Simulation summary

low-density non-crystalline InGaZnO4 (mass density 5.24 g/cm³), O atom (bonded to 4 In; 3.53 Å from the defect) at interstitial H (charge +1; as a hydroxyl; nearest metals Zn at 2.5 Å, In at 2.7 Å, Ga at 3.2 Å, Ga at 3.4 Å and Zn at 3.5 Å) by HSE06 on r2SCAN geometries (remark: such values missed their lab check; a learned potential made the glass) => quadrupole coupling C_Q of ¹⁷O 2.28 MHz